Cs2CaTiF6 (space group Fm-3m) | HSE | calculated smallest direct band-gap energy E<sub>g</sub>,dir 2.95 eV
CsMnF4 (space group I4/mcm) | GGA-PBE | maximum atomic magnetic moment μ<sub>max</sub> 3.06 μB | volume magnetization μ<sub>0M</sub> 0.00 T | magnetic energy difference ΔE = E<sub>other</sub> − E<sub>FM</sub> (lowest-energy other order) -7 meV per magnetic atom [experiment: CsMnF4 (phase not stated): ordered moment = 4.04 μB (powder, for Mn, neutron diffraction)]